Compound & Case & Functional & Remark & Co-O bond distance [Å] & Shortest Co–O bond length to the surface [Å] & Distance from Co to the farthest surface O atom bonded to it [Å] & Height along the surface normal, measured from the adsorbate-free slab's topmost heavy atom [Å] \\
\hline
α-cristobalite SiO2(101) with 4.9 single silanols per nm² & Co atom (in CoHO2; bonded to O, and to 2 O of the surface) of the adsorbed product of the step O-Co(C5H5)* + H2O2 → O-Co(OOH)* + CpH (earlier: CoCp2 binds at O-H and loses Cp as CpH), coverage 0.61 per nm² & r²SCAN+rVV10 & the product may have lower forms & 1.81 & 1.82 & 2.13 & 0.4 \\